Simulation summary

Formula	System	Functional	Remark	Result
clean TiN(100)	reaction WF6 → WF5* + F* at a full inhibitor layer of acetic acid (bound by AcOH → C2H3O2* + ½ H2; 5.6 per nm²), A = 1.78 nm² per cell	r2SCAN+rVV10	not checked against measurements; from a constrained structure, not a true saddle; its electronic state is in doubt; other bonds change too; the adsorbed precursor is ionized, so this holds only at about one per cell; the inhibitors move aside, over an unknown barrier	activation barrier relative to the adsorbed state 0.72 eV
amorphous SiO2 with 4.1×10¹⁴ OH/cm²	reaction O-H* + GaCl3 → O-GaCl2* + HCl, 1.45 nm² periodic slab, gas held at 10 Pa	transition-state theory on r2SCAN+rVV10	this method missed its lab check on sticking probabilities; one patch of a glass that a learned potential made; the adsorbed and transition states count from slightly different forms of the surface; the reference surface relaxed to a lower form; the slab has a lower form	lg(r_net / s⁻¹) per site, competing pathways excluded, T = 150 °C 2.8; lg(r_net / s⁻¹) per site, competing pathways excluded, T = 250 °C 4.1; lg(r_net / s⁻¹) per site, competing pathways excluded, T = 350 °C 3.8; lg(r_net / s⁻¹) per site, competing pathways excluded, T = 450 °C 3.3